Calculated properties

According to ωB97X-D3(BJ), gaseous LaCl2(OSiMe3)⁺ (doublet, cation of: dichloro(trimethylsiloxo)lanthanum) has a Hirshfeld spin population of the OSiMe3 ligand of 0.99.